Calculated properties

Calculations on the aqueous cleavage of the Si-Ge bond of SiF3-Ge(SiH3)3 (a cluster model of SiGe) by F⁻ (3 further explicit waters, etchant at 1 mol/L, associative path) with ωB97M-V/SMD//B3LYP-D4 (remark: this method missed its lab check; rough, as its top isn't a saddle; ωB97M-V's barriers for Ge and SiGe are far above those from measured etch rates) yield a maximum Gibbs energy rise from the reactants or any minimum to a later transition state at 25 °C of 26.3 kJ/mol, a base-10 logarithm of the per-bond Eyring rate in s⁻¹ at 25 °C and an etchant concentration of 1 mol L⁻¹ of 8.2 and a log_10 of the second-order transition-state theory rate constant per bond in M⁻¹ s⁻¹ (25 °C, dilute limit) of 8.2. Calculations on HF attack on the Si-O bond of the SiF3-OAl(OH)3⁻ cluster, a model of Al silicate, in water (3 extra explicit H2O, [etchant] = 1 M, associative pathway) with PBE0-D3(BJ)/SMD//B3LYP-D4 (remark: this method missed its lab check; the metal has fewer neighbors than in many solids, so may react far more easily than its film; the metal may hold too few waters; forms with a further bridge, which can be much lower, were left out) yield a maximum Gibbs energy rise from the reactants or any minimum to a later transition state at 25 °C of 33.8 kJ/mol and a base-10 logarithm of the per-bond Eyring rate in s⁻¹ at 25 °C and an etchant concentration of 1 mol L⁻¹ of 6.9. With ωB97M-V/C-PCM//B3LYP-D4, we obtain for the rupture of the Si–N bond of Si(NHSiH3)(OH)2-NHSiH3 (a molecular model of silicon nitride) by the HF2⁻ anion together with the NH4⁺ cation in water (associative route in 1 M pre-associated etchant with 3 extra explicit solvent waters) (remark: this method missed its lab check; ωB97M-V's Si-N barriers are far below those from measured etch rates) a maximum Gibbs energy rise from the reactants or any minimum to a later transition state at 25 °C of 56.3 kJ/mol and a log10 of the Eyring rate constant per bond (s⁻¹) at 25 °C and 1 M preassociated etchant of 2.9. Calculations on the breaking of the Ga-As bond in a cluster model of GaAs, Ga(OH)2(H2O)-AsH2, on reaction with HF in the aqueous phase (4 added explicit waters, c(etchant) = 1 mol/L, via initial addition of the new group to the metal) with ωB97M-V/SMD//B3LYP-D4 (remark: this method missed its lab check; the metal has fewer neighbors than in many solids, so may react far more easily than its film; the metal may hold too few waters; ωB97M-V's barriers on metals are below measured ones) yield a maximum Gibbs energy rise from the reactants or any minimum to a later transition state at 25 °C of 81.5 kJ/mol and a base-10 logarithm of the per-bond Eyring rate in s⁻¹ at 25 °C and an etchant concentration of 1 mol L⁻¹ of -1.5. With PBE0-D3(BJ)/SMD//B3LYP-D4, we obtain for the aqueous reaction in which HF breaks the Ge-Ge bond of the Ge model cluster GeH2(GeH3)-GeH3 (6 added explicit waters, c(etchant) = 1 mol/L, direct no-adduct path instead of the lowest path located) (remark: this method missed its lab check; rough, as a constrained structure stands in for a saddle; ωB97M-V's barriers for Ge and SiGe are far above those from measured etch rates) a maximum Gibbs energy rise from the reactants or any minimum to a later transition state at 25 °C of 163.2 kJ/mol. With r2SCAN-D4/SMD//B3LYP-D4, we obtain for the aqueous AlF2(H2O)-NHAl(OH)2(H2O) + HF + H3O⁺ reaction (Al–N cleavage, AlN cluster model) (reactants plus 3 explicit H2O, preformed etchant complex conc. 1 M, incoming group attaches to the metal first) (remark: this method missed its lab check; the metal has fewer neighbors than in many solids, so may react far more easily than its film; the metal may hold too few waters; ωB97M-V's barriers on metals are below measured ones; forms with a further bridge, which can be much lower, were left out) a maximum Gibbs energy rise from the reactants or any minimum to a later transition state at 25 °C of 54.5 kJ/mol and a log10 of the Eyring rate constant per bond (s⁻¹) at 25 °C and 1 M preassociated etchant of 3.3. With ωB97M-V/SMD//B3LYP-D4, we obtain for the breaking of the Ge-O bond in a cluster model of GeO2, Ge(OGeH3)2(OH)-OGeH3, on reaction with HF2⁻ in the aqueous phase (3 extra explicit H2O, [etchant] = 1 M, associative pathway) (remark: this method missed its lab check) a maximum Gibbs energy rise from the reactants or any minimum to a later transition state at 25 °C of 35.8 kJ/mol, a base-10 logarithm of the per-bond Eyring rate in s⁻¹ at 25 °C and an etchant concentration of 1 mol L⁻¹ of 6.5 and a log_10 of the second-order transition-state theory rate constant per bond in M⁻¹ s⁻¹ (25 °C, dilute limit) of 6.5. Calculations on F⁻-induced Si–N bond scission in Si(OH)3-NHSiH3 (a cluster representing silicon nitride) in water (2 additional explicit waters, etchant concentration 1 mol/L, associative mechanism, alternative to the lowest-energy path located) with ωB97M-V/SMD//B3LYP-D4 (remark: this method missed its lab check; ωB97M-V's Si-N barriers are far below those from measured etch rates) yield a maximum Gibbs energy rise from the reactants or any minimum to a later transition state at 25 °C of 55.9 kJ/mol. Calculations on Si–O bond cleavage in SiF3-OSiH3 (a cluster model of SiO2) by F⁻ in aqueous solution (2 extra explicit H2O, [etchant] = 1 M, associative pathway) with ωB97M-V/C-PCM//B3LYP-D4 (remark: this method missed its lab check) yield a maximum Gibbs energy rise from the reactants or any minimum to a later transition state at 25 °C of 48.6 kJ/mol and a base-10 logarithm of the per-bond Eyring rate in s⁻¹ at 25 °C and an etchant concentration of 1 mol L⁻¹ of 4.3. Calculations on the Si-H bond of SiH2(SiH3)-H, a model cluster for silicon, oxidized by aqueous H2O2 in the presence of NH3 (3 further explicit H2O molecules, [etchant] 1 M, preassociated, alternative path, one-step oxidation pathway) with r2SCAN-D4/SMD//B3LYP-D4 (remark: this method missed its lab check) yield a maximum Gibbs energy rise from the reactants or any minimum to a later transition state at 25 °C of 64.9 kJ/mol. With PBE0-D3(BJ)/SMD//B3LYP-D4, we obtain for the aqueous GaF2(H2O)-OGa(OH)2(H2O) + HF + H3O⁺ reaction (Ga–O cleavage, Ga2O3 cluster model) (etchant conc. 1 M, its parts pre-associated, 3 added explicit waters, alternate to the lowest path located, metal takes up the entering group first) (remark: this method missed its lab check; the metal has fewer neighbors than in many solids, so may react far more easily than its film; the metal may hold too few waters; ωB97M-V's barriers on metals are below measured ones; forms with a further bridge, which can be much lower, were left out) a maximum Gibbs energy rise from the reactants or any minimum to a later transition state at 25 °C of 36.4 kJ/mol. Calculations on the breaking of the Si-O bond in a cluster model of SiO2, Si(OH)2F-OSiH3, on reaction with HF in the aqueous phase (6 additional explicit waters, etchant concentration 1 mol/L, associative mechanism, alternative to the lowest-energy path located) with r2SCAN-D4/SMD//B3LYP-D4 (remark: this method missed its lab check) yield a maximum Gibbs energy rise from the reactants or any minimum to a later transition state at 25 °C of 35.6 kJ/mol. With ωB97M-V/C-PCM//B3LYP-D4, we obtain for aqueous Sc-O scission with H2O2 as the etching species (no O-O cleavage, Sc(OH)F(H2O)-OSc(OH)2(H2O) cluster for Sc2O3) (microsolvated by 3 additional H2O, etchant at 1 M, associative route (new group binds the metal first), not the lowest identified) (remark: this method missed its lab check; a structure keeps a stray imaginary mode; the metal has fewer neighbors than in many solids, so may react far more easily than its film; the metal may hold too few waters; ωB97M-V's barriers on metals are below measured ones; forms with a further bridge, which can be much lower, were left out) a maximum Gibbs energy rise from the reactants or any minimum to a later transition state at 25 °C of 50.3 kJ/mol. With ωB97M-V/C-PCM//B3LYP-D4, we obtain for the aqueous cleavage of the W-O bond of WO2(OH)-OWO2OH (a cluster model of WO3) by HCl (3 further explicit waters, etchant at 1 mol/L, its parts already together, an alternative to the lowest path found, a path on which the metal first binds the new group) (remark: this method missed its lab check; the metal has fewer neighbors than in many solids, so may react far more easily than its film; the metal may hold too few waters; ωB97M-V's barriers on metals are below measured ones; forms with a further bridge, which can be much lower, were left out) a maximum Gibbs energy rise from the reactants or any minimum to a later transition state at 25 °C of 69.6 kJ/mol. Calculations on the aqueous oxidation of the Si-Si bond of SiH2(SiH3)-SiH3 (a cluster model of silicon) by HO2⁻ (no further explicit waters, etchant at 1 mol/L, multistep oxidation) with ωB97M-V/C-PCM//B3LYP-D4 (remark: this method missed its lab check; with so few waters the barrier may be far off) yield a maximum Gibbs energy rise from the reactants or any minimum to a later transition state at 25 °C of 37.5 kJ/mol and a base-10 logarithm of the per-bond Eyring rate in s⁻¹ at 25 °C and an etchant concentration of 1 mol L⁻¹ of 6.2. With DLPNO-CCSD(T)/CBS//B3LYP-D4 plus ωB97M-V/SMD solvation, we obtain for the aqueous oxidation of the Si-Sb bond of SiH2(OH)-SbH2 (a cluster model of antimony-doped silicon) by ClO⁻ (3 further explicit waters, etchant at 1 mol/L, a second alternative to the lowest path found, multistep oxidation) (remark: this method missed its lab check; only the oxidant's O transfer was searched, and its Cl transfer may be much faster) a maximum Gibbs energy rise from the reactants or any minimum to a later transition state at 25 °C of 40.9 kJ/mol.